DFT results

AM05 predicts that potassium metaniobate in Amm2 (starting from the Amm2 structure) has a calculated direct band gap of 3.042 eV. GGA-PBEsol gives AgTi in P4/nmm (remark: without LO-TO splitting) a maximum zone-center phonon frequency (no LO-TO splitting) of 290 1/cm.